Q: What does HSE give for Zr3SSe2Te3 (space group P3m1, no. 156) (remark: doubtful: it includes the strain energy of another functional's geometry)?
A: The energy of formation is -1.33 eV per atom.

Q: What does DFT-LDA give for Cu2SnSTe2 (space group P3m1, no. 156) (remark: doubtful: it includes the strain energy of another functional's geometry)?
A: The energy of formation is -0.11 eV per atom.

Q: What does MACE-MPA-0 (machine-learned potential) give for KLiSeO4 (space group Imm2, no. 44) (atomic ordering with Imm2 symmetry)?
A: The energy of formation is -1.31 eV per atom.

Q: What does GGA-PBEsol give for VCr2GaB4 (space group Pmmm)?
A: The energy of formation is -0.55 eV per atom.